Relaxed structures from a DFT study of gaseous ScEt2(OH); name: diethyl(hydroxo)scandium

They can include metastable forms and fragments. An ion may have rearranged or come apart. Learned potentials proposed many of the starting structures.

The neutral form of ScEt2(OH) (4 C, 11 H, 1 O and 1 Sc atoms, singlet), relaxed in ωB97X-D3(BJ):
17
pbc="F F F"
Sc 0.507 0.125 0.576
C 1.094 -0.867 -1.727
C 1.146 -1.686 -0.434
H 0.556 0.131 -1.63
H 0.549 -1.334 -2.564
H 2.093 -0.577 -2.088
H 0.38 -2.479 -0.423
H 2.134 -2.14 -0.276
C -1.838 1.178 0.405
C -1.466 0.152 1.479
H -1.081 1.272 -0.439
H -1.9 2.204 0.799
H -2.767 0.967 -0.151
H -2.014 -0.796 1.345
H -1.653 0.533 2.493
O 1.797 1.378 1.124
H 2.463 1.94 1.513

The cation of ScEt2(OH) (4 C, 11 H, 1 O and 1 Sc atoms, charge +1, doublet), relaxed in ωB97X-D3(BJ):
17
pbc="F F F"
Sc 0.333 -0.141 -0.531
C 1.068 2.191 -0.064
C -0.391 1.751 0.008
H 1.298 2.818 -0.937
H 1.443 2.688 0.842
H 1.817 1.329 -0.176
H -1.038 2.282 -0.703
H -0.808 1.835 1.025
C -1.153 -1.883 0.574
C 0.211 -1.967 1.187
H -1.638 -0.889 0.691
H -1.839 -2.572 1.106
H -1.184 -2.212 -0.482
H 0.884 -2.786 0.91
H 0.415 -1.448 2.134
O 0.33 -0.489 -2.314
H 0.252 -0.506 -3.271

The anion of ScEt2(OH) (4 C, 11 H, 1 O and 1 Sc atoms, charge -1, doublet), relaxed in ωB97X-D3(BJ):
17
pbc="F F F"
Sc 0.941 -0.055 0.804
C 0.919 -0.977 -2.246
C 1.721 -0.06 -1.309
H 0.914 -2.022 -1.884
H 1.294 -1.011 -3.291
H -0.141 -0.668 -2.301
H 2.789 -0.366 -1.304
H 1.713 0.98 -1.698
C -2.14 0.316 1.806
C -1.296 -0.125 0.602
H -1.904 1.355 2.099
H -1.931 -0.308 2.694
H -3.238 0.271 1.642
H -1.537 0.507 -0.28
H -1.571 -1.159 0.302
O 1.519 1.491 1.79
H 1.948 1.829 2.575

The neutral form of ScEt(OH) (2 C, 6 H, 1 O and 1 Sc atoms, doublet), relaxed in ωB97X-D3(BJ):
10
pbc="F F F"
Sc 0.546 -1.169 0.428
C -1.299 0.658 0.237
C 0.013 0.682 -0.561
H -1.706 1.639 0.498
H -2.086 0.103 -0.286
H -1.2 0.158 1.235
H -0.169 0.752 -1.634
H 0.642 1.527 -0.264
O 2.184 -2.041 0.277
H 3.076 -2.308 0.071

The cation of ScEt(OH) (2 C, 6 H, 1 O and 1 Sc atoms, charge +1, singlet), relaxed in ωB97X-D3(BJ):
10
pbc="F F F"
Sc 0.307 -1.409 -0.462
C -0.999 0.53 0.351
C -0.098 0.583 -0.878
H -0.631 1.126 1.185
H -2.042 0.778 0.154
H -1.089 -0.507 0.824
H -0.655 0.752 -1.804
H 0.715 1.3 -0.789
O 1.828 -1.605 0.474
H 2.663 -1.549 0.944

The anion of ScEt(OH) (2 C, 6 H, 1 O and 1 Sc atoms, charge -1, singlet), relaxed in ωB97X-D3(BJ):
10
pbc="F F F"
Sc 1.355 -0.946 0.991
C -0.942 0.804 -0.552
C -0.042 0.73 0.686
H -1.594 1.691 -0.582
H -0.347 0.813 -1.472
H -1.594 -0.075 -0.618
H 0.597 1.63 0.751
H -0.653 0.738 1.607
O 1.354 -2.289 -0.365
H 1.866 -3.096 -0.446
